DFT results

[rev-vdW-DF2] decomposition of adsorbed Mo(CO)4 to adsorbed Mo(CO)3 and adsorbed CO on the Mo(321) surface: length of the breaking Mo-C bond in the transition state = 2.82 Å, rigid-slab imaginary frequency at the first-order saddle point, given as a positive number = 70 cm⁻¹, transition-state net Bader charge of the adsorbate = -3.65 e, zero-point energy contribution to the forward activation barrier = -0.03 eV